Simulation summary

According to BEEF-vdW, beta-Sc(IO3)3 [P63] has a density of 4.17 g/cm³.
At the r²SCAN level, beta-LAH shows a density of 1.18 g/cm³, an energy above competing phases of 35 meV/atom and a cohesive energy of 2.61 eV/atom. Experimentally, LiAlH4 (P21/c) has a cohesive energy of 1472.7 kJ/mol (298 K). Experimentally, LiAlH4 (monoclinic, P21/c) has a density of 0.917 g/cm³.
At the r²SCAN level, Ca2ZnSi3 [P-6m2, No. 187] shows a density of 3.05 g/cm³, an energy above competing phases of 59 meV/atom, a cohesive energy of 3.71 eV/atom and a states at Fermi level of 0.31 per eV per atom.
At the r²SCAN level, body-centered cubic silver(I) phosphate shows a density of 6.38 g/cm³, an energy above competing phases of 12 meV/atom and a cohesive energy of 4.14 eV/atom. When Ag3PO4 (P-43n) is measured, the density is 6.37 g/cm³ (cubic, 298 K).
At the r²SCAN level, Ni3ZnInS2 [R-3m, No. 166] shows a density of 6.56 g/cm³, a cohesive energy of 3.80 eV/atom and a states at Fermi level of 0.38 per eV per atom.
At the r²SCAN level, niobium(V) oxynitride (NbON) [I41md, No. 109] shows a density of 5.17 g/cm³, an energy above competing phases of 87 meV/atom and a cohesive energy of 6.57 eV/atom.
According to PBEsol, PtZnGe [P42/mmc, No. 131] has a density of 10.79 g/cm³ and a states at Fermi level of 0.40 per eV per atom.
According to r2SCAN+rVV10, La3TlO [Pm-3m, No. 221] has a density of 8.19 g/cm³, an energy above competing phases of -59 meV/atom, a cohesive energy of 5.15 eV/atom and a states at Fermi level of 0.57 per eV per atom.
According to r²SCAN, YTcSi [P4/nmm, No. 129] has a density of 6.20 g/cm³, a cohesive energy of 5.64 eV/atom and a states at Fermi level of 0.747 per eV per atom.
At the r²SCAN level, KNaAl2O4 [I-4, No. 82] shows a density of 2.80 g/cm³ and a cohesive energy of 5.33 eV/atom.
At the r2SCAN+rVV10 level, germanium disulphide (GeS2) [Ibam, No. 72] shows a density of 2.94 g/cm³, an energy above competing phases of 39 meV/atom and a cohesive energy of 3.77 eV/atom. In the lab, GeS2 (phase not stated) shows a density of 2.94 g/cm³ (287 K) and a cohesive energy of 3.63 eV per atom (heats of formation).
According to r2SCAN+rVV10, RaCd2As2 [P-3m1] has a density of 7.05 g/cm³, an energy above competing phases of 10 meV/atom and a cohesive energy of 2.82 eV/atom.